Simulation summary

At the r2SCAN+rVV10 level, the hydroxylated, reconstructed SrO-terminated (001) surface of tetragonal SrTiO3, with OH bridging two Sr and lattice OH, after adsorbing 6.6 HCl per nm² (lateral cell area of 1.21 nm²) (remark: a rebuilt layer, which a real surface needn't reach; from a provisional projection) shows an average Sr-O back-bond ICOHP before surface modification (bonds that stay intact, surface Sr that receives 1 added Cl) of -0.74 eV and a mean ICOHP per intact Sr–O back bond in the modified surface, surface Sr carrying 1 added Cl of -0.63 eV.
According to r2SCAN+rVV10, initially clean monoclinic ZrO2(-111) with 6.8 O per nm² each replaced by 2 Br (lateral cell area of 1.33 nm²) (remark: a rebuilt layer, which a real surface needn't reach; from a provisional projection) has an average Zr-O back-bond ICOHP before surface modification (bonds that stay intact, surface Zr that receives 2 added Br) of -3.87 eV and a mean ICOHP per intact Zr–O back bond in the modified surface, surface Zr carrying 2 added Br of -4.27 eV.
According to r2SCAN+rVV10, fluorine-modified α-Al2O3(1-102) (8.2 O/nm² of the bare surface replaced, each by 2 F) (lateral cell area of 1.22 nm²) (remark: a rebuilt layer, which a real surface needn't reach; from a provisional projection) has an average Al-O back-bond ICOHP before surface modification (bonds that stay intact, surface Al that receives 2 added F) of -4.79 eV and a mean ICOHP per intact Al–O back bond in the modified surface, surface Al carrying 2 added F of -4.72 eV.
According to r2SCAN+rVV10, initially bare rutile SnO2(110), after replacing 0.8 O per nm² by S (lateral cell area of 1.29 nm²) (remark: from a provisional projection; sensitive to the slab's thickness) has an average Sn-O back-bond ICOHP before surface modification (bonds that stay intact, surface Sn that receives 1 added S) of -4.31 eV and a mean ICOHP per intact Sn–O back bond in the modified surface, surface Sn carrying 1 added S of -4.28 eV.
According to r2SCAN+rVV10, hydroxylated MgO(111) (13.1 bridging OH/nm²) after OH → Br exchange at 3.3 sites per nm² (lateral cell area of 0.92 nm²) (remark: from a provisional projection) has an average Mg-O back-bond ICOHP before surface modification (bonds that stay intact, surface Mg that receives 1 added Br) of -1.42 eV and a mean ICOHP per intact Mg–O back bond in the modified surface, surface Mg carrying 1 added Br of -1.43 eV.
At the r2SCAN+rVV10 level, HCl-treated amorphous InGaZnO4 (bare before treatment, 3.4 HCl/nm² adsorbed) (lateral cell area of 1.16 nm²) (remark: a rebuilt layer, which a real surface needn't reach; from a provisional projection; one patch of a glass that a learned potential made) shows an average Ga-O back-bond ICOHP before surface modification (bonds that stay intact, surface Ga that receives 1 added Cl) of -6.17 eV and a mean ICOHP per intact Ga–O back bond in the modified surface, surface Ga carrying 1 added Cl of -5.94 eV.